| Compound | Case | Method | Remark | log₁₀(k_TST/s⁻¹) per bond (80 °C, [etchant] = 1 M) | log₁₀(k_TST/s⁻¹) per bond (160 °C, [etchant] = 1 M) |
|---|---|---|---|---|---|
| Sn–O bond-breaking reaction of H3PO4 with the Sn(CH3)2(OH)-OSn(OH)2CH3 cluster (Sn-oxo photoresist model) in water | 3 further explicit waters, etchant at 1 mol/L, a path on which the metal first binds the new group | r²SCAN-D4/SMD//B3LYP-D4 | this method missed its lab check; the change with temperature is unreliable; rough, as its top isn't a saddle; the metal has fewer neighbors than in many solids, so may react far more easily than its film; the metal may hold too few waters; ωB97M-V's barriers on metals are below measured ones; forms with a further bridge, which can be much lower, were left out | 8.7 | 9.4 |